Calculated properties

Crystal, Space group, System, Functional, Remark, Result
tetragonal BaCdSbF(100), P4/nmm, 4.6 Å thick film, PBE+D3(BJ), doubtful: it includes the strain energy of another functional's geometry, surface energy per unit area 0.7 J/m²
GeTiO₃, -, "Li-for-Ge substitution in a sheet, 1 out of 6", HSE03, doubtful, E_vac − E_VBM 6.0 eV